According to r2SCAN shifted to the HSE06 gap, Na$_3$Cd$_2$OsO$_6$ (sodium cadmium osmium oxide) [#12] has a refractive index at long wavelengths of 2.12, an electronic permittivity of 4.48, a refractive index at 589 nm of 2.28, a birefringence at long wavelengths of 0.277, a birefringence at 589 nm of 0.452 and an onset of direct absorption at 1 per μm of 2.59 eV.
At the r2SCAN+rVV10 shifted to the HSE06 gap level, C$_{12}$H$_9$ClN$_2$O [#2] shows a refractive index at long wavelengths of 1.85, an electronic permittivity of 3.43, a refractive index at 589 nm of 1.92, a birefringence at long wavelengths of 0.591, a birefringence at 589 nm of 0.699 and a Abbe number of 15.
According to r2SCAN shifted to the HSE06 gap, La$_2$ZnO$_4$ (lanthanum zinc oxide) [#62] has a refractive index at long wavelengths of 1.91, an electronic permittivity of 3.67, a refractive index at 589 nm of 1.95, a birefringence at long wavelengths of 0.021, a birefringence at 589 nm of 0.021 and a Abbe number of 34.
At the r2SCAN shifted to the HSE06 gap level, Nd(SeO3)Cl [Pnma] shows a refractive index at long wavelengths of 1.91, an electronic permittivity of 3.66, a refractive index at 589 nm of 1.95, a birefringence at long wavelengths of 0.030, a birefringence at 589 nm of 0.033 and a Abbe number of 38.